Computed values

r2SCAN+SOC predicts that the (10-11) surface of Pt3Te2 in R32 (14.1 Å film) (remark: doubtful: it includes the strain energy of another functional's geometry) has a surface energy of 0.61 J/m².

PET-MAD-S 1.6 (machine-learned potential) gives In3Se(11-20) in R-3m (3.9 Å slab) a surface energy of 0.35 J/m².